Simulation summary

- InP in F-43m, no. 216, perfect screw dislocation, Burgers vector 1/2⟨110⟩, line along ⟨110⟩, core structure: glide set, reconstructed with a double period, dipole array with cores 20 Å apart: r²SCAN (remark: this method missed its lab check; the lowest core is split in two, so its energy depends on the cell) relative core energy ΔE_core (vs the r2SCAN ground-state core) 0.011 eV/Å